| Crystal | System | Method | Remark | net Bader charge on the Si atom involved in the reaction at the transition state [e] | net Bader charge on the O atom involved in the reaction at the transition state [e] | net Bader charge on the F atom involved in the reaction at the transition state [e] | net Bader charge on the N atom involved in the reaction at the transition state [e] |
|---|---|---|---|---|---|---|---|
| amorphous SiO2 with 1.4 free OH per nm² | etch step (*O)3SiF + HF(g) + NH3(g) → (*O)2SiF2 + *OH + NH3(g) (HF breaking the Si-O back bond, with NH3 as the proton's relay), at the Si that starts bonded to F at 1.58, O at 1.62, O at 1.64 and O at 1.66 Å, whose 1.66 Å bond breaks, 1.45 nm² cell | r2SCAN+rVV10 | one patch of a glass that a learned potential made; one site of one small amorphous model; the saddle covers only a later part of the step; the surface is metastable, as it has a lower form; charges from the smooth valence density | 3.26 | -1.54 | -0.86 | -1.30 |